Computed values

ωB97M-V/SMD//B3LYP-D4 gives the third transition state for Hf–O bond cleavage in Hf(OH)3-OHf(OH)3 (HfO2 cluster model) by H3PO4 in water (no further explicit waters, etchant at 1 mol/L, a path on which the metal first binds the new group; at this point: H transfer) a Wiberg bond index of the Hf–O bond to the leaving group of 0.56, an IAO-derived charge of the hafnium center of 1.84 e and an IAO charge on the leaving O of -0.83 e. ωB97M-V/SMD//B3LYP-D4 predicts that the first intermediate in the aqueous cleavage of the Hf-O bond of Hf(OH)F2-OHf(OH)3 (a cluster model of HfO2) by HF with H3O⁺ (3 further explicit waters, etchant at 1 mol/L, its parts already together, a path on which the metal first binds the new group; at this point: with the bond whole and a new group other than water on the metal) has a Wiberg bond index of the Hf–O bond to the leaving group of 0.92, an IAO-derived charge of the hafnium center of 1.82 e and an IAO charge on the leaving O of -0.81 e.